Computed values

Compound, Space group, System, Method, Result
TaSr₃NaO₆, No. 167, "(11-20) facet, 2 Sr termination above 2 O", DFT-r2SCAN, vertical relaxation of surface strontium (negative towards the centre of the slab) -0.21 Å
Al₄Ga₃InBa₂, No. 115, "(1 1 2) facet, GaAl termination above Ba₂InGaAl₂", DFT-r2SCAN, vertical relaxation of surface aluminum (negative towards the centre of the slab) -0.09 Å; vertical relaxation of surface gallium (negative towards the centre of the slab) -0.32 Å
SrLiSb, No. 62, "(1 0 1) facet, Li termination above Sb", r2SCAN+rVV10, vertical relaxation of surface lithium (negative towards the centre of the slab) -0.09 Å
alpha-VSr₂O₄, No. 139, "(0 0 1) facet, O termination above Sr", DFT-r2SCAN, vertical relaxation of surface oxygen (negative towards the centre of the slab) -0.02 Å
Hg₂AgBS₄, No. 31, "(1 1 0) facet, BS termination above S", DFT-r2SCAN, vertical relaxation of surface sulfur (negative towards the centre of the slab) 0.07 Å; vertical relaxation of surface boron (negative towards the centre of the slab) -0.63 Å
InRh₂Y₂, No. 71, "(0 1 1) facet, Y termination above Rh", DFT-r2SCAN, vertical relaxation of surface yttrium (negative towards the centre of the slab) -0.06 Å
L21 GaTiCo₂, -, "(1 1 1) facet, half a plane of Ti termination above Co", DFT-r2SCAN, vertical relaxation of surface titanium (negative towards the centre of the slab) -0.17 Å
L12 Pd₃Ti, No. 221, "(1 0 0) facet, half a plane of Pd termination above TiPd", DFT-r2SCAN, vertical relaxation of surface palladium (negative towards the centre of the slab) -0.26 Å
SmCuO2, R-3m, "(01-15) surface, ending in half a plane of SmO2 over Cu", DFT-r2SCAN, vertical relaxation of surface samarium (negative towards the centre of the slab) -0.34 Å
K2SnCl6, P21/c, "(10-2) surface, ending in Cl over KCl", r2SCAN+rVV10, vertical relaxation of surface chlorine (negative towards the centre of the slab) -0.11 Å
La₂SiO₅, No. 14, "(1 0 -1) facet, O termination above O and La", DFT-r2SCAN, vertical relaxation of surface oxygen (negative towards the centre of the slab) -0.21 Å
TlSm, No. 221, "(1 0 0) facet, half a plane of Sm termination above Tl", DFT-r2SCAN, vertical relaxation of surface samarium (negative towards the centre of the slab) -0.35 Å
Ga₆Ta₁₀C, No. 162, "(0001) facet, half a plane of Ta termination above Ta₃Ga₃", DFT-r2SCAN, vertical relaxation of surface tantalum (negative towards the centre of the slab) -0.04 Å
Sr8Cu3In4N5, Immm, "(010) surface, ending in Sr4InN2 over Cu3In2N", DFT-r2SCAN, vertical relaxation of surface indium (negative towards the centre of the slab) -0.10 Å; vertical relaxation of surface strontium (negative towards the centre of the slab) 0.11 Å; vertical relaxation of surface nitrogen (negative towards the centre of the slab) -0.05 Å
BaHf2O5, C2/m, "(001) surface, ending in half a plane of Ba over O", DFT-r2SCAN, vertical relaxation of surface barium (negative towards the centre of the slab) -0.27 Å
Bi₃AsSe₃, No. 11, "(0 0 1) facet, Se termination above BiAs", r2SCAN+rVV10, vertical relaxation of surface selenium (negative towards the centre of the slab) 0.02 Å
Zr₅C₃N₂, No. 166, "(10-110) facet, Zr₅C₃N₂ termination above Zr₅C₃N₂", DFT-r2SCAN, vertical relaxation of surface carbon (negative towards the centre of the slab) -0.02 Å; vertical relaxation of surface zirconium (negative towards the centre of the slab) -0.11 Å; vertical relaxation of surface nitrogen (negative towards the centre of the slab) -0.06 Å
TaMnO₄, No. 13, "(0 1 0) facet, 2 O termination above Mn", r2SCAN+U, vertical relaxation of surface oxygen (negative towards the centre of the slab) -0.02 Å
Zr₄N, No. 64, "(1 1 0) facet, 2 Zr termination above N", DFT-r2SCAN, vertical relaxation of surface zirconium (negative towards the centre of the slab) -0.28 Å
Zr5Sb3S, P63/mcm, "(0001) surface, ending in half a plane of Zr2S over Zr3Sb3", DFT-r2SCAN, vertical relaxation of surface zirconium (negative towards the centre of the slab) -0.28 Å; vertical relaxation of surface sulfur (negative towards the centre of the slab) -0.06 Å
Cu₂O₃, No. 167, "(0001) facet, Cu termination above 3 O", DFT-r2SCAN, vertical relaxation of surface copper (negative towards the centre of the slab) -0.73 Å
Fe₁₀O₁₁, No. 2, "(0 1 0) facet, O termination above Fe and O", r2SCAN+U, vertical relaxation of surface oxygen (negative towards the centre of the slab) -0.08 Å
Ba4Ir2O9, P-3m1, "(0001) surface, ending in half a plane of Ba over BaO3", DFT-r2SCAN, vertical relaxation of surface barium (negative towards the centre of the slab) -0.20 Å
FeNF₂, No. 12, "(4 0 -1) facet, F termination above Fe", r2SCAN+U+rVV10, vertical relaxation of surface fluorine (negative towards the centre of the slab) 0.01 Å
VZrSi, No. 129, "(1 0 0) facet, VZrSi termination above VZrSi", DFT-r2SCAN, vertical relaxation of surface zirconium (negative towards the centre of the slab) -0.09 Å; vertical relaxation of surface vanadium (negative towards the centre of the slab) -0.07 Å; vertical relaxation of surface silicon (negative towards the centre of the slab) 0.02 Å
CaC2O4, Pmna, "(001) surface, ending in CaO over 2 O", DFT-r2SCAN, vertical relaxation of surface calcium (negative towards the centre of the slab) -0.22 Å; vertical relaxation of surface oxygen (negative towards the centre of the slab) -0.07 Å
CdS, No. 186, "(10-10) facet, half a plane of CdS termination above CdS", r2SCAN+rVV10, vertical relaxation of surface cadmium (negative towards the centre of the slab) -0.69 Å; vertical relaxation of surface sulfur (negative towards the centre of the slab) 0.14 Å
CoB, No. 62, "(1 0 0) facet, Co termination above B", DFT-r2SCAN, vertical relaxation of surface cobalt (negative towards the centre of the slab) -0.18 Å
ZrHfO₄, No. 2, "(1 -1 1) facet, O termination above O and O", DFT-r2SCAN, vertical relaxation of surface oxygen (negative towards the centre of the slab) -0.01 Å
Ta₄ScB₆, No. 65, "(0 1 0) facet, B termination above Ta, Ta, B and B", DFT-r2SCAN, vertical relaxation of surface boron (negative towards the centre of the slab) -0.24 Å
GaCu₆O₈, No. 225, "(1 0 0) facet, half a plane of Cu₂Ga termination above 2 O", DFT-r2SCAN, vertical relaxation of surface copper (negative towards the centre of the slab) -0.66 Å; vertical relaxation of surface gallium (negative towards the centre of the slab) -0.43 Å
PtNiSb₄, No. 10, "(1 0 0) facet, half a plane of Ni termination above Sb", DFT-r2SCAN, vertical relaxation of surface nickel (negative towards the centre of the slab) -0.66 Å